Crystal & Space group & Theory & CIE 1976 lightness & CIELAB a* (+ red, − green) & CIELAB b* (+ yellow, − blue) & C* \\
\hline
Nb2SeS3 & R-3m & r²SCAN+rVV10 & 63 & 7 & 18 & 20 \\
iron cobalt germanide (Fe2Co3Ge) & P-3m1 & r2SCAN & 79 & 2 & 2 & 3 \\
La-Ti-Ta-Ir compound LaTiTaIr2 & I-4m2 & r2SCAN & 76 & -1 & 8 & 8 \\
TaNb4C5 & Immm & r2SCAN & 72 & 3 & 13 & 13 \\